Computed values

Q: What does PBEsol+DMFT give for monoclinic Ru1 Zr5 (100) in C2/m (t_film = 5.1 Å)?
A: The calculated E_gap is 0.00 eV.